Computed values

| Compound | Symmetry | System | Theory | Remark | Result |
|---|---|---|---|---|---|
| MoMn2Ga | Fm-3m, no. 225 | - | MACE-MPA-0 (machine-learned potential) | without LO-TO splitting | highest-frequency Γ mode without LO–TO splitting 252 cm-1 |
| PbSn3S4 | Pm, no. 6 | Br-on-S substitution (Br_{S}) (site 3 of 4), substituted fraction x = 1/16 | DFT (LDA) | doubtful: it includes the strain energy of another functional's geometry | substitution energy E_sub 0.1 eV |
| Sc5TeSe5 | P-1 | Br substituting for Se (site 3 of 3), 1 in 15 | r2SCAN+SOC | doubtful: it includes the strain energy of another functional's geometry | substitution energy E_sub 0.8 eV |
| RhNiP(10-10) surface | P-62m, no. 189 | thickness t = 10.2 Å | r2SCAN+rVV10 | - | vacuum work function 5.0 eV |
| Mg2CoCu3O6 | Pm, no. 6 | - | DFT-PBEsol | doubtful | formation energy -1.3 eV per atom |
| Mn3Fe2Co2(10-11) surface | R-3m, no. 166 | thickness t = 10.5 Å | DFT-PBEsol | doubtful | total magnetic moment per atom 0.5 Bohr magnetons per atom |
| Hf2CN(110) surface | P4/nmm, no. 129 | thickness t = 4.6 Å | DFT-r2SCAN | doubtful | near-Fermi-level density of states (DOS, window half-width ≈ 0.2 eV) 0.334 states/eV per atom |
| L21 ScPd2Ga(110) surface | - | thickness t = 20.0 Å | DFT-PBEsol | - | near-Fermi-level density of states (DOS, window half-width ≈ 0.2 eV) 0.530 states/eV per atom |